Cu10SrO6 (Aea2, orthorhombic) | r2SCAN+U | ρ_calc 5.67 g/cm^3 | E_compound − E_competing phases 27 meV atom⁻¹
Zr6N5 (P4/mmm) | r2SCAN | electrical resistivity at 300 K 53.7 μΩ·cm
rubidium tantalate (RbTaO3) (Fd-3m, cubic) | r2SCAN | magnetization M 0.00 Bohr magnetons per atom
TiSnCl6 (R-3), (11-23) surface | r2SCAN+rVV10 | γ_surf 0.24 J/m^2
monazite-type CaSO4 (P21/c) | r2SCAN+rVV10 | magnetization M 0.00 Bohr magnetons per atom
Ga2YbN2 (P63/mmc, hexagonal), (10-17) facet | r2SCAN | γ_surf 1.69 J/m^2
Sr6CBi2 (Fm-3m, cubic), (111) facet | r2SCAN | work function 2.84 eV
Nb4Sr2BaO8Te (P21/m, monoclinic) | r2SCAN | average volume per atom 16.1 Å3/atom